Simulation summary

* reaction CH3C(O)OOH(aq) + Si(OH)3(Ge(SiH3)3)(aq) → CH3COOH(aq) + Si(OH)3(OGe(SiH3)3)(aq), un-ionized molecules at 1 M in pure water, without explicit solvation: PBE0-D3(BJ)/SMD//B3LYP-D4 (remark: checked against only a few measurements) reaction Gibbs energy ΔrG at 25 °C -420.6 kJ/mol